Calculated properties

- Al7BN8 (space group Cm), As at an interstitial site (As_i), ordered alloy, under the most favorable growth conditions for the defect, Δμ_As = 0 eV relative to the elemental phase: r2SCAN with HSE06 band edges (remark: a lower state may be missing; not checked against measurements) formation energy at the VBM for charge state +1 2.66 eV
- Bi3SbTe6 (space group R-3m), Se substitutional on Te (Se_Te), ordered alloy, lattice site 3a, coordination shell Bi ×6 at avg. 3.26 Å, best-case growth for forming this defect, Δμ(Se) = -0.37 eV, Δμ(Te) = 0 eV w.r.t. the pure elements: r2SCAN+rVV10 with HSE06 band edges (remark: the defect may not keep this charge in a larger cell; not checked against measurements) formation energy at the VBM for charge state -2 2.24 eV